Within LDA on r2SCAN+rVV10 geometries, a free-standing (-111) slab of monoclinic (P21/c) Hf0.5Zr0.5O2 with 6 cation layers (Hf–Zr plane-alternated film, bare, 2 Sc_Hf and 1 V_O per cell of area 44 Å², dopants in the middle layers) (remark: not checked against measurements) is found to have an energy of solution of Sc from cubic bixbyite Sc2O3, releasing monoclinic HfO2 of 0.790 eV per Sc and an abs. change in face-to-face E_vac offset (doped vs. undoped) of 0.15 eV.